At the N12 level, Ni$_{2}$Ba$_{2}$Si$_{3}$Ge (Pm, No. 6) (remark: doubtful: it includes the strain energy of another functional's geometry) shows a formation energy referenced to the Cmcm phases of BaNiGe$_{2}$ and BaNiSi$_{2}$ of -10.29 meV/atom.